Simulation summary

We ran DFT (r2SCAN) on an In atom (bonded to 5 O; 3.89 Å from the defect) at interstitial H (charge +1; as a hydroxyl; nearest metals Zn at 2.7 Å, Zn at 2.7 Å, Zn at 2.7 Å, Zn at 3.5 Å and In at 3.8 Å) in amorphous InGaZnO<sub>4</sub> with a low mass density of 5.24 g cm⁻³ (remark: not checked against measurements; a learned potential made the glass; without the cell's charged background, about 0.2 eV higher per unit of positive charge; with the core hole its sign may differ) and found that its initial-state In 1s binding-energy shift (relative to its element's mean in the defect-free film) is -0.17 eV and its initial-state In 1s binding-energy shift (relative to the same atom without the defect) is -0.02 eV.